Hg₂ZnCd₂MgO₆ [Cm] by r²SCAN (remark: doubtful: it includes the strain energy of another functional's geometry) → formation energy referenced to the Cm phases of MgCd₂Zn₃O₆ and MgCd₂Hg₃O₆ 7.820 meV atom⁻¹